{"compound": "rhombohedral Al7Ti6", "space_group": "R-3m", "system": "Al_Ti[0] (16-fold site), 52-atom simulation cell, Ti-rich chemical potentials", "method": "HSE06 hybrid DFT", "remark": "doubtful: it includes the strain energy of another functional's geometry", "formation energy [eV]": 2.14}
{"compound": "orthorhombic Co9WNbTa", "space_group": "Amm2", "system": "Ta_Co[0] (next to 8 Co, 2 Nb, 1 Ta and 1 W), vs. pure elements, 24 atoms/cell", "method": "TM", "remark": "doubtful: it includes the strain energy of another functional's geometry", "formation energy [eV]": 1.57}